Calculated properties

* trigonal CaMgPd2Si2 [P-3m1, #164]: WC (remark: doubtful: it includes the strain energy of another functional's geometry) formation energy -0.69 eV/atom
* tetragonal Fr2RbBiH2F4 [I4/mmm, #139]: PET-MAD-S 1.6 (machine-learned potential) formation energy -1.87 eV/atom
* cubic YScIrZn [F-43m, #216]: GGA-PBEsol formation energy -0.61 eV/atom
* BaZnO2 [P3121]: MACE-MPA-0 (machine-learned potential) formation energy -2.14 eV/atom
* RbLuRuH6 [F-43m]: PET-OMAD-S (machine-learned potential) formation energy -0.22 eV/atom
* Ti3AlB [Pm-3m]: LAK formation energy -0.42 eV/atom
* Mg2IrSi2 [P4/mbm]: GGA-PBEsol formation energy -0.49 eV/atom
* cubic Ba2CuSeO6 [Fm-3m, #225]: GAM formation energy -1.25 eV/atom
* SnHg3Se2Te2 [Fmm2]: GGA-PBEsol formation energy -0.16 eV/atom
* rhombohedral Pb3SnSTe3 [R3m, #160]: r²SCAN formation energy -0.48 eV/atom
* rhombohedral Cd3InAlS6 [R3m, #160]: HSE06+D3(BJ) formation energy -0.80 eV/atom
* Mg2Rh4ZnSi [P4/mmm]: MACE-MPA-0 (machine-learned potential) formation energy -0.65 eV/atom
* SrCaO2 [P4/mmm]: r²SCAN formation energy -3.05 eV/atom
* orthorhombic BaSrPb2Sb2O [Imm2, #44]: SevenNet-0 (machine-learned potential) formation energy -0.99 eV/atom
* Pt4In7Sn [P-43m]: PET-OMAD-S (machine-learned potential) formation energy -0.48 eV/atom
* tetragonal Na2Fe2OSe2 [I4/mmm, #139]: r²SCAN formation energy -1.04 eV/atom
* tetragonal Ta2NbSi2 [P4/mbm, #127]: PET-OMat-S (machine-learned potential) formation energy -0.58 eV/atom
* tetragonal TiAu3 [I4/mmm, #139]: r²SCAN formation energy -0.31 eV/atom
* KSnS3 [P-1]: LDA formation energy -0.78 eV/atom
* trigonal SrMgZn2Si2 [P-3m1, #164]: HSE06 formation energy -0.25 eV/atom
* cubic CaPdF6 [Fm-3m, #225]: SevenNet-l3i5 (machine-learned potential) formation energy -2.30 eV/atom
* GaAl2N2P [Cm]: r²SCAN formation energy -0.90 eV/atom
* tetragonal Hf2CO [I41/amd, #141]: LDA formation energy -2.02 eV/atom
* tetragonal BaIrZn3 [I4mm, #107]: HSE06 formation energy -0.21 eV/atom
* La2NiCuGe2 [P-6m2]: SOGGA formation energy -0.70 eV/atom
* monoclinic Ag2In [C2/c, #15]: BLYP (remark: doubtful: it includes the strain energy of another functional's geometry) formation energy 0.08 eV/atom
* Ba2Ca8ZnCd [I4/mmm]: MACE-MPA-0 (machine-learned potential) formation energy -0.08 eV/atom
* tetragonal ordered Pd2Si0.75Ge0.25 [I4mm, #107]: PET-OMat-S (machine-learned potential) formation energy -0.59 eV/atom
* trigonal InGa2AlSb4 [P3m1, #156]: HSE06 (remark: doubtful: it includes the strain energy of another functional's geometry) formation energy -0.23 eV/atom
* trigonal AlB2P2Sb [P3m1, #156]: GGA-PBEsol formation energy 0.01 eV/atom
* BaPdGa3 [I4mm]: r²SCAN formation energy -0.60 eV/atom
* rhombohedral LaLiSTe [R-3m, #166]: GGA-PBEsol formation energy -1.67 eV/atom